Computed values

At the r2SCAN level, cubic SrIn<sub>5</sub>O<sub>8</sub> [F-43m] shows a D<sub>calc</sub> of 6.325 g/cm3, a ⟨d<sub>NN</sub>⟩ of 2.203 Å, a unit-cell parameter a of 9.395 Å and an avg. NN distance at the Sr site (4 neighbors) of 2.329 Å.

At the M06-SX level, trigonal Cs<sub>2</sub>MoI<sub>6</sub> [P-3m1] shows a maximum site-projected spin moment of 1.830 μB.